DFT results

[ωB97M(2)//PBE0-D3(BJ)] gas-phase reaction Rh(EtCp)(CO)2 + H2 → RhH(CO)2 + EtCpH (remark: not checked against measurements; the saddle lies below the separated products; oxidative addition wasn't searched): one-step activation enthalpy at 298 K relative to the separated reactants = 168.4 kJ mol⁻¹
[r²SCAN-D4//PBE0-D3(BJ)] gas-phase reaction SnMe3(OiPr) → SnHMe3 + Me2CO (remark: not checked against measurements): enthalpy of activation at 298 K (one step) = 177.4 kJ mol⁻¹
[ωB97M-V//ωB97X-D3(BJ)] the gas-phase ligand exchange TiF4 + SiH(CH3)3 → TiHF3 + SiF(CH3)3 (remark: not checked against measurements): activation enthalpy at 298 K relative to the separated reactants on the singlet surface = 86.3 kJ mol⁻¹
[CCSD(T)//PBE0-D3(BJ)] gas-phase reaction IrI3 + NH3 → IrI2(NH2) + HI (remark: not checked against measurements; a ground state's spin is unsure; the program warned about an electronic state; the products need a change of spin; the barrier from the reactants' complex may be much higher): one-step activation enthalpy at 298 K relative to the separated reactants = 6.3 kJ mol⁻¹